CH2C(C)NCCHN adsorbed on Co/Si-terminated CoSi2(110) by RPBE//rev-vdW-DF2 (remark: the same calculation in rev-vdW-DF2 missed its lab check) => formation energy (against CH4(g), NH3(g) and H2(g)) 10.10 eV
an N vacancy near the interface of SiO2 on the polar faces of Al0.25Ga0.75N, 0.7 Å into the Al0.25Ga0.75N from interface 2, the N face, (000-1), of Al0.25Ga0.75N against SiO2, at a site bonded to 1 Al + 2 Ga + 1 Si, Fermi level at the VBM of Al0.25Ga0.75N, against N2 molecules by HSE06 hybrid DFT (remark: one site in one model; the defect moves or rebonds away from this site; includes a wider rearrangement of the stack; its rebonding leaves an atom further out short of a bond; not checked against measurements) => formation energy (charge +2) -0.85 eV
a-Ga2O3:Cl_i, at a site where it rests at charge -1 as a chloride ion, with Cl bonded to Ga at 2.63 Å, Fermi level at the conduction band minimum, against ½Cl2 by DD-PBE0 (remark: a learned potential made the glass; not checked against measurements; one site in one model) => formation energy (charge -1) -1.29 eV
SiHI2 adsorbed on Ni-terminated δ-Ni2Si(100) (axes b < a < c) precovered with 5.7 I per nm², periodic surface cell of 1.05 square nanometres by optB88-vdW//rev-vdW-DF2 (remark: the same calculation in rev-vdW-DF2 missed its lab check on clean surfaces) => formation energy (against HI(g), SiH4(g) and H2(g)) -2.59 eV